DFT results

Compound, Space group, System, Method, Remark, Result
Mn3Al, Pm-3m, -, PBEsol+DMFT, -, theoretical electronic band gap 0.00 eV
TiTaC2, P2/m, -, r2SCAN, -, density of states within about 0.4 eV of the Fermi energy 0.273 states/eV per atom
LiLuTe2, R-3m, -, PET-OMAD-S (machine-learned potential), -, frequency of the lowest Γ-point optical mode (negative values denote imaginary frequencies) 83.54 1/cm
Mo3S5Te, -, "I substitutional on S (site 3 of 5) in a sheet, 1 in 15", r2SCAN+D3(BJ), -, total magnetization of the cell 1 μ_B; largest atomic spin magnetic moment 0.404 μ_B
LiCrBr4, P2/m, -, r2SCAN, -, electron effective mass 1.23 m0
La2Zn2AsSbO2, P4mm, "Cd substitutional on Zn, 1 in 8", r2SCAN+rVV10+SOC, -, theoretical max. energy gap near E_F 0.377 eV; theoretical E_LUMO − E_HOMO 0.377 eV
Ag5Al, Cmmm, -, r2SCAN, -, length of lattice vector a 4.059 Å; unit-cell edge length b 12.13 Å; c lattice constant 4.113 Å; crystallographic density D_x 9.287 g/cm³; mean NN distance 2.839 Å; shortest interatomic distance 2.831 Å
Ag8Cu, P-3m1, "neutral Cu self-interstitial, 36-atom cell, Ag-rich", r2SCAN+SOC, doubtful: it includes the strain energy of another functional's geometry, formation enthalpy 1.01 eV
(110) Hf4CuZn3 surface, P4/mmm, 6.8 Å film, r2SCAN+D3(BJ), -, theoretical electronic band gap 0.00 eV
Mg4In3, P63/m, "(0001) surface, 7.9 Å film", HISS, doubtful: it includes the strain energy of another functional's geometry, surface energy 0.42 J/m2
C11b Ti2Pd, -, "La substitutional on Ti, 1 in 18", r2SCAN+SOC, doubtful: it includes the strain energy of another functional's geometry, energy of substitution 1.84 eV
(110) TiAu3Zn2 surface, P4/mmm, 4.3 Å film, PBEsol, -, electron work function 4.45 eV
Ca2InGaN2, P4mm, "Y substitutional on Ca (site 1 of 2), 1 in 8", optB86b-vdW, doubtful, density of states within about 0.4 eV of the Fermi energy 0.112 states/eV per atom
VMoAs4, Cm, -, LDA, -, density of states within about 0.2 eV of the Fermi energy 0.545 states/eV per atom
Mg2Ir3Zn3, Amm2, -, vdW-DF, -, density of states within about 0.4 eV of the Fermi energy 0.522 states/eV per atom
LaRu2GeN, Cmcm, "neutral Ge vacancy, 30-atom cell, from the pure elements", PBEsol, -, formation enthalpy 3.84 eV
(11-20) SrCaNF surface, R3m, 10.8 Å film, HSE06, -, electron affinity 1.45 eV
ilmenite-type MgGeO3, R-3, "W substituting for Ge, 1 in 8", r2SCAN+D3(BJ)-ATM, "doubtful: the run may have ended in a false, metastable or unconverged electronic or spin state", energy of substitution 1.38 eV
(001) MnAu2Sn6 surface, Immm, 7.1 Å film, HSE06, -, density of states within about 0.2 eV of the Fermi energy 0.460 states/eV per atom; electron spin polarization in an energy window around E_F -23.28 %; largest atomic spin magnetic moment 3.873 μ_B
Cd7S5Se2, I-4m2, "neutral vacancy on the Cd sublattice (site 1 of 4), 28-atom cell", r2SCAN, -, average outward relaxation of the first-neighbor shell around the defect -0.055 Å; largest displacement of a host atom 0.134 Å
SrAuBiSe3, P21/m, "neutral Sr-on-Bi antisite, 24-atom cell", HSE06, -, theoretical E_LUMO − E_HOMO 0.000 eV
Zr3SeTe5, P3m1, "neutral vacancy on the Te sublattice (site 5 of 5), 36-atom cell", r2SCAN+D3(BJ), -, density of states within about 0.4 eV of the Fermi energy 0.346 states/eV per atom
Ga2SiS, I-42d, -, MACE-MPA-0 (machine-learned potential), -, Voigt–Reuss–Hill shear modulus 27.23 GPa; Young's modulus (Voigt–Reuss–Hill average) 71.40 GPa; elastic modulus C11 100.2 GPa; elastic modulus C12 52.75 GPa; elastic modulus C13 46.87 GPa; elastic modulus C33 79.24 GPa
(010) Zr2CrN3 surface, Immm, 6.7 Å film, PBEsol, -, net magnetization 0.37 μB per atom
(110) Fe5PtPdNi3 surface, P4mm, 7.3 Å film, PBEsol, -, electron work function 4.81 eV
CaTi2In4, I4/mmm, -, PBEsol, -, bulk elastic modulus 76 GPa
(010) CdSnZnO3 surface, P21/m, 8.8 Å film, HISS, -, electron affinity 3.66 eV
LiAgCuTaTe4, P222, -, PBEsol, doubtful, low-frequency dielectric constant 7.6
VPd3, P63/mmc, -, PBEsol, -, density of states within about 0.4 eV of the Fermi energy 0.931 states/eV per atom; electron spin polarization in an energy window around E_F 45.74 %; largest atomic spin magnetic moment 0.962 μ_B
Li4Ca2MgSi2N6, C2/m, "In substitutional on Si, 1 in 4", r2SCAN, -, energy of substitution 6.24 eV
ordered In0.75Ga0.25P, Pm-3m, -, TPSS, doubtful: it includes the strain energy of another functional's geometry, formation enthalpy 0.01 eV per atom
Cd3STe2, P3m1, "Ag substitutional on Cd (next to 1 S and 3 Te), 8.33% Ag", r2SCAN, "doubtful: the moment doesn't fit the electron count, so bands are partly filled on this k-mesh", total magnetization of the cell 0.556 μ_B; largest atomic spin magnetic moment 0.088 μ_B